Simulation summary

crystal & functional & distance to the nearest Zn atom (at the step's foot) [Å] & Bader charge (at the step's foot) [e] & magnitude of its Hirshfeld spin moment (at the step's foot) [μB] \\
\hline
one Mg adatom at the A step of Zn(0001), the step with a square microfacet & r2SCAN+rVV10 & 2.73 & 1.24 & 0.00 \\